Task: estimate the r2SCAN+rVV10 result for a neutral In atom on Si's site in clean Si(001)-2×1 surface, top layer P (2.36 nm² surface cell) (remark: includes a rearrangement of the surface).
Answer: mean length of the In atom's bonds to the host (in the third atomic layer (under a dimer row)) 2.50 Å

Task: estimate the DFT-r2SCAN result for P at the Σ9 (111)/(-1-15)[1-10] asymmetric tilt grain boundary in fcc Cu (substituting for Cu 0.3 Å from the boundary plane, one solute atom per 1.00 nm²) (remark: this method missed its lab check).
Answer: segregation energy from a substitutional site in bulk Cu (negative if bound) -0.50 eV

Q: What does DFT-HSE06 give for the complex formed by an Al vacancy and Sc at the Al position in wurtzite AlN (charge -2, spin 1/2, about C1 symmetry, nucleus: Sc with 5 N at 1.93 to 2.72 Å, part of the defect, 4.36 Å from the atom with the most spin) (remark: transition-metal guests' couplings missed their lab check)?
A: The isotropic ⁴⁵Sc hyperfine coupling a is -0.42 MHz and the axial ⁴⁵Sc hyperfine coupling b (A∥ = a + 2b) is -0.25 MHz.

Task: estimate the PW6B95-D3(BJ) on a saddle from the learned potential OrbMol-v2 result for gas-phase ligand exchange between Ta(CH3)3Cl2 and Zn(C2H5)2 to form Ta(C2H5)(CH3)3Cl and Zn(C2H5)Cl (remark: not checked against measurements; DFT didn't confirm this saddle).
Answer: transition-state electronic energy relative to the separated reactants (singlet path) 10.2 kJ/mol

Q: What does RPBE//rev-vdW-DF2 give for the reaction Si3H8* + Cl* → SiH3SiH2SiH2* + HCl* on Co/Si-terminated CoSi(100) precovered with 8.5 Cl per nm² (1.17 nm² surface supercell) (remark: the surface itself rearranges; the layer rearranges into a higher form than its reference, and a lower one may exist; the barrier may be too high, as the path starts above the reactants' lowest state)?
A: The reverse activation barrier from the separately adsorbed products is 2.32 eV.

Task: estimate the PBE0-D3(BJ)//ωB97X-D3(BJ) result for the gas-phase dissociative ionization e⁻ + Mg(EtCp)(NH2) → Mg(EtCp)⁺ + NH2 + 2 e⁻ (remark: not checked against measurements).
Answer: thermochemical threshold energy at 0 K 9.84 eV

Q: What does RPBE//rev-vdW-DF2 give for H transfer from adsorbed EtCpH to the Ir(100) surface to form adsorbed EtCp (EtCpH: 1-ethylcyclopentadiene)?
A: The activation barrier from the adsorbed reactant is 0.39 eV and the energy of the transition state relative to the gas-phase reactant is -0.90 eV.

Task: estimate the rev-vdW-DF2 result for an ordered monolayer of the phosphonic acid C8H19O3P (R-PO(OH)2 → RPO3* + H2, R = octyl) on bare (110) surface of NiAl (4.33 molecules/nm², 1 per cell) (remark: this kind of calculation missed its lab check; such tilts were far too large).
Answer: tilt of the tails from the surface normal 41 degrees